- SiO₂/Si₀.₇₅Ge₀.₂₅(110) interface with the Si₀.₇₅Ge₀.₂₅ strained to Si, Si dangling bond (backed by three Si, a centre of the Pb family) with added NH2 near the interface, 0.8 angstroms inside the Si₀.₇₅Ge₀.₂₅ from interface 2: HISS (remark: one site in one model; the site was built around H, so may be tight; a lower structure may be missing; its depth differs with its charge; not checked against measurements) E_bind (>0 = bound) relative to free NH₂•, charge 0 before and after 3.38 eV, E_b(NH₂) relative to the isolated NH₂ radical, E_b > 0 if bound, E_F = E_V of Si₀.₇₅Ge₀.₂₅ 3.36 eV, binding energy (positive if bound) relative to a free NH₂ radical, Fermi level at mid-gap of Si₀.₇₅Ge₀.₂₅ 3.38 eV, E_bind (> 0 for bound) with respect to free NH₂•, E_F at CBM(Si₀.₇₅Ge₀.₂₅) 3.38 eV
- Si dangling bond (backed by two C and one N) with added NH2 near the interface of nitrided SiO2 on 4H-SiC(11-20), Δz = 0.7 Å into 4H-SiC from interface 2: HSE (remark: one site in one model; the site was built around H, so may be tight; a lower structure may be missing; its depth differs with its charge; not checked against measurements) E_bind (>0 = bound) relative to free NH₂•, charge 0 before and after 4.22 eV, binding energy (positive if bound) relative to a free NH2 radical (Fermi level at the VBM of 4H-SiC) 2.81 eV, binding energy (positive if bound) relative to a free NH2 radical (Fermi level at mid-gap of 4H-SiC) 4.22 eV, binding energy (positive if bound) relative to a free NH2 radical (Fermi level at the CBM of 4H-SiC) 3.85 eV
- Ga dangling bond (backed by three N) with added NH2 near the interface of Al2SiO5 on GaN(0001), depth 0.8 Å in the GaN, Ga-polar (0001) face against Al₂SiO₅, interface 1: HISS (remark: one site in one model; the site was built around H, so may be tight; a lower structure may be missing; its depth differs with its charge; not checked against measurements) E_bind (>0 = bound) relative to free NH₂•, charge +1 before and after 0.24 eV